DFT results

[r2SCAN] orthorhombic Zr4Co3Rh3Ni6 intermetallic (Fmmm): net spin moment = 0.3 μ_B/atom
[HISS] tetragonal praseodymium arsenate (I41/a): net spin moment = 0.3 μ_B/atom
[rVV10] hexagonal vanadium diselenide (P63/mmc), two-dimensional structure, 1 layer: net spin moment = 0.2 μ_B/atom
[HSE06] hexagonal manganese cobalt germanide MnCoGe(10-10) (P-62m), 10.5 Å film: net spin moment = 1.6 μ_B/atom
[r2SCAN] Fe4CoAl intermetallic, film with its surfaces parallel to the (110) planes, about 8 Å thick, with Sn for the outermost Al: net spin moment = 2.1 μ_B/atom
[PBEsol] GdS2 (P21/c), (001) surface, 3.9 Å film: net spin moment = 2.3 μ_B/atom
[r2SCAN+rVV10] orthorhombic thallium iron bromide TlFeBr3 (Pnma): net spin moment = 0.8 μ_B/atom
[HSE12s] Ti2Co intermetallic, film with its surfaces parallel to the (001) planes, about 10 Å thick ({100} on the underlying cubic axes), with Zr for the outermost Ti: net spin moment = 0.6 μ_B/atom
[MVS] orthorhombic CoTeBr (Pmmn), two-dimensional structure, 2 layers: net spin moment = 0.1 μ_B/atom
[r2SCAN] Co5Pt2 (C2/m), (100) surface, 8.0 Å film: net spin moment = 1.5 μ_B/atom
[r2SCAN] tetragonal Fe3Co2Ni3 intermetallic (P4mm), (110) face, 3.4 Å film: net spin moment = 1.9 μ_B/atom
[HSE06] tetragonal Co2NiCu2 intermetallic (I4mm) (remark: doubtful: the cells may be in different spin or electronic states, so their differences needn't come from the stated change): net spin moment = 0.9 μ_B/atom
[vdW-DF2] rhombohedral CoCu2Al intermetallic (R3m), (11-20) face, 7.8 Å film: net spin moment = 0.2 μ_B/atom
[PBEsol] orthorhombic Fe3PtPd2 intermetallic (Pmmm), (110) face, 4.3 Å film: net spin moment = 1.7 μ_B/atom
[HSE06] monoclinic FePd2Ni6 intermetallic (C2/m), (100) face, 10.2 Å film (remark: doubtful: the run may have ended in a false, metastable or unconverged electronic or spin state): net spin moment = 1.1 μ_B/atom
[MVS] MgFeIr2 (Fm-3m), (110) surface, 4.3 Å film: net spin moment = 0.9 μ_B/atom